Simulation summary

With LDA, we obtain for A15 niobium-germanium (+1% biaxial strain in the (110) plane) a near-Fermi-level density of states (DOS, window half-width ≈ 0.2 eV) of 1.266 states/eV per atom, an elastic strain energy of 2.038 meV/atom and a mean in-plane stress σ_∥ (positive = tensile) of 2.533 GPa.
With LDA, we obtain for TiSnSe4 in Cmmm an average volume per atom of 24.3 Å³/atom.
Calculations on GeAs2S2Te2 in Cm (at 2 GPa) with PBEsol yield an a of 12.54 angstrom, a unit-cell edge length b of 5.439 angstrom, a c lattice constant of 10.97 angstrom, a crystal density of 5.378 g cm⁻³, a mean nearest-neighbour distance of 2.447 angstrom and a minimum first-shell coordination distance d_min of As of 2.221 angstrom.
Calculations on B2NSb in P3m1 with LDA yield a near-Fermi-level density of states (DOS, window half-width ≈ 0.2 eV) of 0.244 states/eV per atom and an average v_F of 4.241 10⁵ m/s.